Calculated properties

The reaction Ge2H6 → Ge2H5* + H* (with the H going to the surface's O) on a-HfO2 with an OH site density of 6.7 sites/nm² (1.19 nm² cell) was studied in HSE06-D3(BJ)//r2SCAN+rVV10 (remark: not checked against measurements; one patch of a glass that a learned potential made; other bonds change too), where its annealed-surface reaction energy, separated reactants to adsorbed products equals -0.56 eV.